DFT results

Q: What does r²SCAN+D3(BJ) give for Al2Ga2TeSeS2 in Pm?
A: The formation energy referenced to the P3m1 phases of GaAlTeS and GaAlSeS is 1.894 meV/atom.